r2SCAN meta-GGA predicts that cubic yttrium hexaboride (YB6) (Pm-3m) has a total magnetic moment per atom of 0.00 Bohr magnetons per atom.